CaMg2S3 (010) surface (space group Immm, No. 71), 10.8 Å film; SCAN+rVV10 (remark: doubtful: it includes the strain energy of another functional's geometry); surface formation energy 0.55 J m-2
Ti2MoAu (space group Fm-3m), (110) surface, 11.1 Å film; r²SCAN+SOC (remark: doubtful: it includes the strain energy of another functional's geometry); surface formation energy 2.11 J m-2
ScAgGa (11-20) surface (space group P6_3/mmc, No. 194), 8.9 Å film; r2SCAN; surface formation energy 1.42 J m-2
Ca3RhSn3 (001) surface (space group C2/m, No. 12), 14.2 Å film; r²SCAN+rVV10 (remark: doubtful: it includes the strain energy of another functional's geometry); surface formation energy 0.85 J m-2
BaCu2GaS4 (space group I-42m), (100) surface, 6.3 Å film; PBEsol; surface formation energy 0.32 J m-2
La4CuZn (space group P4/mmm), (110) surface, 5.2 Å film; r²SCAN+SOC (remark: doubtful: it includes the strain energy of another functional's geometry); surface formation energy 0.79 J m-2
LaPtGa2Al (100) surface (space group Imm2, No. 44), 8.5 Å film; r²SCAN+SOC (remark: doubtful: it includes the strain energy of another functional's geometry); surface formation energy 1.32 J m-2
Zr2NiS4 (010) surface (space group Cm, No. 8), 7.3 Å film; SevenNet-l3i5 (machine-learned potential); surface formation energy 0.74 J m-2
BaCd2 (space group Imma), (110) surface, 4.4 Å film; HSE12 (remark: doubtful: it includes the strain energy of another functional's geometry); surface formation energy 0.53 J m-2
CaGeO3 perovskite (space group Pnma), (001) surface, 10.5 Å film; r2SCAN (remark: doubtful: it includes the strain energy of another functional's geometry); surface formation energy 1.34 J m-2
BaPd2P4 (100) surface (space group I4/mmm, No. 139), 6.8 Å film; PET-OMat-S (machine-learned potential); surface formation energy 0.49 J m-2
TiAu4 (space group I4/m), (100) surface, 6.5 Å film; EAM (force field); surface formation energy 1.18 J m-2
TlAsSe3 (100) surface (space group P2_1, No. 4), 14.3 Å film; PBEsol; surface formation energy 0.27 J m-2
Ta2NbP3 (10-10) surface (space group R32, No. 155), 4.9 Å film; PBEsol; surface formation energy 2.63 J m-2
Pd2Ni2AgIn5 (11-20) surface (space group P3m1, No. 156), 8.8 Å film; r2SCAN; surface formation energy 1.01 J m-2
La2NiSb (010) surface (space group Pnma, No. 62), 6.7 Å film; SevenNet-0 (machine-learned potential); surface formation energy 0.76 J m-2
Na4CdAs2 (space group R-3m), (11-20) surface, 12.8 Å film; vdW-DF3-opt1 (remark: doubtful: it includes the strain energy of another functional's geometry); surface formation energy 0.43 J m-2
Ba2Au2Sn (010) surface (space group Immm, No. 71), 9.6 Å film; r2SCAN; surface formation energy 0.48 J m-2
LaInO3 (lanthanum indium oxide) (space group P2_1/m, No. 11), (010) facet, 6.1 Å film; PBEsol; surface formation energy 0.91 J m-2
WCo2Al (110) surface (space group P4/mmm, No. 123), 7.6 Å film; MACE-MPA-0 (machine-learned potential); surface formation energy 2.51 J m-2
AuSnSb2 (110) surface (space group I-42d, No. 122), 9.0 Å film; r2SCAN; surface formation energy 0.41 J m-2
PdAsS (space group P213), (001) surface, 8.9 Å film; PBEsol; surface formation energy 0.57 J m-2
La3AuS6 (space group P-1), (110) surface, 10.7 Å film; r2SCAN (remark: doubtful: the cells may differ in a second way, such as a distortion that only some of them made, so their differences needn't come from the stated change); surface formation energy 0.61 J m-2
Ba3LaO4 (space group I4/mmm), (100) surface, 5.4 Å film; HSE06 (remark: doubtful: it includes the strain energy of another functional's geometry); surface formation energy 0.17 J m-2
Ta2Nb2Mn (001) surface (space group I4/mmm, No. 139), 8.1 Å film; PBEsol; surface formation energy 3.04 J m-2
PtNiAgAl3 (11-20) surface (space group P3m1, No. 156), 8.6 Å film; LDA (remark: doubtful: it includes the strain energy of another functional's geometry); surface formation energy 1.49 J m-2
BaFe2H6 (10-11) surface (space group P6/mmm, No. 191), 12.3 Å film; PET-OMat-S (machine-learned potential); surface formation energy 0.55 J m-2
Cd2Zn3Se5 (space group R3m), (11-20) surface, 8.2 Å film; SOGGA (remark: doubtful: it includes the strain energy of another functional's geometry); surface formation energy 0.33 J m-2
TaNi5 (100) surface (space group C2/m, No. 12), 15.2 Å film; HSE06 (remark: doubtful: it includes the strain energy of another functional's geometry); surface formation energy 2.35 J m-2
Ca3Sn (10-11) surface (space group P6_3/m, No. 176), 12.4 Å film; HSEsol (remark: doubtful: it includes the strain energy of another functional's geometry); surface formation energy 0.83 J m-2
TlO4Br (space group Pnma), (001) surface, 3.8 Å film; LDA; surface formation energy 0.25 J m-2
TaRu3 (0001) surface (space group R-3m, No. 166), 8.8 Å film; HSE06 (remark: doubtful: it includes the strain energy of another functional's geometry); surface formation energy 2.37 J m-2